| crystal | space group | method | ΔH$_{f}$ [eV/atom] |
|---|---|---|---|
| Co5Ga4Al | P4/mmm | PET-OMat-S (machine-learned potential) | -0.34 |